product complex (PC) for the abstraction MoF₆(g) + GeH₃(g) → MoF₅(g) + GeH₃F(g), spin multiplicity 2 / PW6B95-D3(BJ)//ωB97X-D3(BJ) (remark: not checked against measurements) / relative enthalpy ΔH at 298 K (isolated reactants taken as zero) -243.1 kJ mol⁻¹
zinc-blende ZnS, W replacing Zn / r²SCAN (remark: this charge state isn't settled) / tungsten Bader net charge at a total defect charge of +1 1.41 e
reaction TiI4* → TiI3* + I* on Al-terminated γ-TiAl(110) precovered with 3.7 CH3CH(CH2)CH3 per nm², surface cell area 1.37 nm² / rev-vdW-DF2 (remark: this method missed its lab check on clean surfaces' barriers; the surface itself rearranges; the layer rearranges into a higher form than its reference, and a lower one may exist; may include a further rebuilding of the surface; it binds differently on the clean surface; DFT didn't follow the whole path; the clean surface's value is doubtful) / transition-state destabilization relative to the clean surface, both energies referenced to the gas (positive = less stable) 1.46 eV
P42/nmc tetragonal Hf₀.₅Zr₀.₅O₂, Sr on 3.12% of cation sites, compensating O vacancies on 1.56% of O sites, polar-phase (001) in-plane lattice, ε∥ = 0%, this phase in its lowest-energy epitaxial orientation, single quasirandom Zr₁₆Hf₁₅SrO₆₃ supercell / HSE06 on r2SCAN+rVV10 geometries (remark: the same calculation in r2SCAN+rVV10 missed its lab check; the tetragonal cell is distorted, and is tetragonal only on average) / energy relative to the polar orthorhombic Pca2_1 film 35.6 meV per formula unit
p(2×2) asymmetric-dimer reconstruction of clean Ge(100), adsorbed product of the step H2 → H* + H* (H2 dissociates at a bond to H), adsorbed at an areal density of 0.78/nm² / r2SCAN on r2SCAN+rVV10 geometries (remark: the product may have lower forms) / adsorbate-induced vacuum level shift relative to the adsorbate-free surface -0.03 eV
w-ZnO with 12.5% Y and 6.25% compensating vacancies on the cation sublattice, zero external stress, single Zn₃₉Y₆O₄₈ SQS cell, concerted ferroelectric switching via layered hexagonal geometry / LDA (remark: not checked against measurements; includes an atom's hop to another site) / polarization switching barrier 122.5 meV per formula unit / relative energy of the reversed state (initial state = 0, dopants not redistributed) 29.7 meV per formula unit
Si₂H₆ adsorbed on Ru(101̄5) already carrying 5.9 Si adatoms per square nanometre, surface cell area 1.35 nm² / RPBE//rev-vdW-DF2 (remark: the same calculation in rev-vdW-DF2 missed its lab check on clean surfaces; an adsorbate has partly split; an adsorbed state may be short-lived; it may split as it lands) / E_ads (negative if bound) -2.17 eV
pre-reaction complex of the gas-phase oxidative addition PtCl₂(CO) + PH₃ → PtH(PH₂)Cl₂(CO), spin-zero state / r2SCAN-D4//ωB97X-D3(BJ) (remark: not checked against measurements) / relative enthalpy ΔH at 298 K (isolated reactants taken as zero) -198.6 kJ mol⁻¹
RuCl₄(ads) → RuCl₃(ads) + Cl(ads) over Cl-precovered (6.2 per nm²) Ru/Si-terminated RuSi(110) of the CsCl type, surface cell area 0.97 nm² / harmonic transition-state theory on r2SCAN+rVV10//rev-vdW-DF2 (remark: the same calculation in rev-vdW-DF2 missed its lab check on clean surfaces' barriers; the saddle has no imaginary mode on a rigid slab; the surface itself rearranges; the layer rearranges into a higher form than its reference, and a lower one may exist; the search may have missed a lower arrangement of the layer; any barrier to entering the layer is left out; may be too fast, as any rise to the separated fragments isn't counted; may be bound too weakly, as this method favours another spin) / log10 of the reactive sticking coefficient at 300 °C, neglecting site blocking by the layer 0.0
gaseous Ir(acac)(C2H4), name: (acetylacetonato)(ethylene)iridium / G0W0@ωB97X-D3(BJ)//ωB97X-D3(BJ) (remark: not checked against measurements) / binding energy of occupied level 1 counted down from the HOMO, degenerate levels counted once 6.9 eV / binding energy of occupied level 2 counted down from the HOMO, degenerate levels counted once 7.3 eV / binding energy of occupied level 3 counted down from the HOMO, degenerate levels counted once 7.8 eV / binding energy of occupied level 4 counted down from the HOMO, degenerate levels counted once 8.4 eV / binding energy of occupied level 5 counted down from the HOMO, degenerate levels counted once 9.2 eV / binding energy of occupied level 6 counted down from the HOMO, degenerate levels counted once 10.1 eV
Mg_Si in TiSi(210) (Si/Ti-terminated, site depth 0.7 Å), lattice parameters b < c < a, Mg relaxed off-site / rev-vdW-DF2 / Mg height above the topmost atoms of the clean surface 0.91 Å / Mg off-centering distance 1.59 Å / r(Mg–nearest Si) 2.62 Å / r(Mg–nearest Ti) 2.86 Å / Bader effective charge of Mg 0.83 e / maximum host-atom displacement Δr_max 0.08 Å
O dangling bond (backed by one Hf) with added H near the interface of amorphous HfO2 on monolayer WS2, 2.0 Å from interface 1 on the amorphous HfO₂ side / HISS (remark: one site in one model; a lower structure may be missing; not checked against measurements) / ΔE_pass vs. H₂ molecules, Fermi level at the monolayer WS₂ midgap (exothermic < 0) -2.53 eV
a shorted capacitor of polar (Pca21) Hf0.5Zr0.5O2 (001) between Cu(001) electrodes, 8 cation planes thick, ordered alloy, fcc Cu strained to fit the film, abrupt single-domain model, polarization counted from cubic fluorite / LDA on r2SCAN+rVV10 geometries (remark: not checked against measurements) / out-of-plane internal field E_int in the film (positive if parallel to the polarization) 1.8 MV/cm
a single Zr adatom at an A step (with a square microfacet) of Re(0001) / GGA-PBEsol (remark: the same calculation in r2SCAN+rVV10 missed its lab check on barriers) / terrace migration energy for hopping, upper terrace 0.131 eV / barrier to adatom hopping along the ascending step edge, on the lower terrace side 0.175 eV / step-descent barrier by hopping, from the upper step edge 0.794 eV / Ehrlich-Schwoebel (ES) barrier, hopping mechanism, as descent saddle minus terrace saddle 0.831 eV / Ea for step descent by exchange (initial state at the upper step edge) 0.864 eV / ΔEES for the exchange mechanism, ETS(descent) − ETS(terrace) 0.901 eV
fluorine-passivated Si(111) surface with one F per outermost Si atom, Cl atom (in C2H6AlCl; bonded to Al, and to Si of the surface) of reacted AlMe2Cl (turned into C2H6AlClF (with F from the slab, on Si)), adsorbed at an areal density of 0.87/nm² / r2SCAN ΔSCF on r2SCAN+rVV10 geometries (remark: not checked against measurements; an idealized termination; other products may be lower) / Cl 2p3/2 core-level shift vs. gas-phase dimethylaluminum chloride (Cl bonded to Al) 0.68 eV / initial-state part of the Cl 2p3/2 shift (relative to Cl bonded to Al in gaseous AlMe2Cl) 2.91 eV / final-state (screening) part of the Cl 2p3/2 shift (relative to Cl bonded to Al in gaseous AlMe2Cl) -2.23 eV
Ru(acac)2(CO)2 adsorbed on Al-terminated RuAl(100) precovered with 4.3 C2H5 per nm², 1.61 nm² cell, acac: acetylacetonate / r2SCAN+rVV10//rev-vdW-DF2 (remark: the same calculation in rev-vdW-DF2 missed its lab check on clean surfaces) / E_ads (negative if bound) -1.76 eV
CH3CH2CH3 adsorbed on Pt(111) / detailed balance with unit sticking on optB88-vdW//rev-vdW-DF2 (remark: the same calculation in rev-vdW-DF2 missed its lab check on binding energies) / common logarithm of the desorption rate coefficient k_des in s⁻¹ at 200 °C 10.1 / common logarithm of the desorption rate coefficient k_des in s⁻¹ at 300 °C 10.9 / common logarithm of the desorption rate coefficient k_des in s⁻¹ at 400 °C 11.5
pristine (100) face of TiN, ordered monolayer of the carboxylic acid C19H38O2 (R-COOH → RCOO* + ½ H2, R = octadecyl), 4.48 × 10¹⁴ molecules/cm², 2 per cell / optB88-vdW on rev-vdW-DF2 geometries (remark: not checked against measurements; noisy by about 0.05 eV) / φ (uncoated substrate) 3.19 eV
SiH₂I₂* → SiHI₂* + H* on Si-terminated PtSi(011) (b < a < c) with 17.7 Pt nm⁻² preadsorbed, surface cell area 1.58 nm² / harmonic transition-state theory on optB88-vdW//rev-vdW-DF2 (remark: the same calculation in rev-vdW-DF2 missed its lab check on clean surfaces' barriers; an adsorbed state may be short-lived; it may split as it lands; the saddle is mainly another motion than the bond's breaking) / log10 of the rate constant of the forward reaction in s⁻¹ at 200 °C 12.1 / log10 of the rate constant of the forward reaction in s⁻¹ at 300 °C 12.2 / log10 of the rate constant of the forward reaction in s⁻¹ at 400 °C 12.2
α-Al2O3 (R-3c), Co on Al's site, net spin 2 μB at charge 0 and 3 μB at charge -1, in a metastable form at charge 0 / r²SCAN (remark: a lower electronic state was found; such values missed their lab check) / structural relaxation energy of the q = 0 state from the atomic positions of the q = -1 state 1.17 eV / Huang–Rhys factor for lattice relaxation after the charge-state change -1 → 0, evaluated in charge state 0 17 / effective vibrational quantum ħΩ at charge 0 along the generalized coordinate Q between charge states 0 and -1 57 meV / structural relaxation energy of the q = -1 state from the atomic positions of the q = 0 state 1.27 eV / Huang–Rhys factor for lattice relaxation after the charge-state change 0 → -1, evaluated in charge state -1 19 / effective vibrational quantum ħΩ at charge -1 along the generalized coordinate Q between charge states 0 and -1 56 meV
gas-phase silylation Ru(C2H5)Cp(CO)2 + SiH2Cl2 → Ru(SiHCl2)Cp(CO)2 + C2H6 / PBE0-D3(BJ)//ωB97X-D3(BJ) (remark: not checked against measurements; part of the path wasn't followed, so the barrier may be higher; a lower saddle may exist) / ΔH‡(298 K) relative to separated reactants on the singlet surface 146.1 kJ mol⁻¹
α-cristobalite SiO₂(101) surface with 4.9 single silanol groups per nm², loss peak (mostly the O-H stretch of OH bonded to Sn; the higher in wavenumber of 2 such) in the infrared difference spectrum (after less before, reacting groups only, field normal to the surface, 20 cm-1 line width) of the step Sn-O-H* + HfCl4 → Sn-O-HfCl3* + HCl (earlier: SnCl4 binds at O-H and loses Cl as HCl, then H2O replaces the grafted group's Cl with OH, releasing HCl (three times)), cell area 1.6 nm² / r2SCAN+rVV10 (remark: such values missed their lab check in r2SCAN+rVV10; the product may have lower forms) / vibrational frequency in the harmonic approximation 3801 cm-1
CH₄ on Si/Ti-terminated Ti₅Si₃(0001) / r2SCAN+rVV10//rev-vdW-DF2 (remark: the same calculation in rev-vdW-DF2 missed its lab check on binding energies; run without spin, with rev-vdW-DF2's change with spin added; the program warned about an electronic state) / ΔG_ads (harmonic approximation, 200 °C, 10 Pa) 0.66 eV / ΔG_ads (harmonic approximation, 300 °C, 10 Pa) 0.85 eV / ΔG_ads (harmonic approximation, 400 °C, 10 Pa) 1.03 eV
interstitially incorporated Ir in amorphous Zr₂Al₂O₇, midgap Fermi level / r²SCAN (remark: not checked against measurements; a learned potential made the glass) / lowest-energy charge state 1 e